First-principles data

[PET-OMat-S (machine-learned potential)] VPSe [Immm]: volume per atom = 15.3 Å^3/atom